Computed values

Formula	Case	Theory	Remark	Infrared intensity per cell for polarization perpendicular to the surface [km/mol]
bare Ir(111)	band of the skeletal bend at N bonded to two C and two Ir (mixed with the rock of CH3 bonded to N; the highest in wavenumber of 3 such; one mode per cell) at the reacting site after the step Hf(NMe2)4 → Hf(NMe2)3* + NMe2*, 1.0 nm² cell	r2SCAN+rVV10	not checked against measurements; the product may have lower forms	0.0
2×2 adatom structure of clean Si(111)	band of the antisymmetric Ge-H stretch of GeH3 bonded to Si (2 modes per cell) at the reacting site after the step GeH4(g) → GeH3* + H* (at an adatom and the nearest rest atom (bare Si and bare Si)), 1.5 nm² cell	PBEsol	not checked against measurements; the product may have lower forms	0.9
alpha-cristobalite SiO2 (101) surface carrying 4.9 × 10¹⁴ single silanols/cm²	band of the umbrella of CH3 bonded to O (3 modes per cell) at the reacting site before the step O-Hf(OMe)3* + H2S → O-Hf(OMe)2(SH)* + MeOH (earlier: Hf(OMe)4 monomer binds at O-H and loses OMe as MeOH), 1.6 nm² cell	rev-vdW-DF2	not checked against measurements	1.0
Ta(110) with no preadsorbed species	band of the skeletal bend at CH bonded to two C and two Ta (mixed with the skeletal bend at Ta bonded to two C and 10 Ta; the higher in wavenumber of 2 such; one mode per cell) at the reacting site after the step RuCp2 → Ru(C5H5)* + C5H5*, 1.2 nm² cell	PBEsol	not checked against measurements; the product may have lower forms	0.0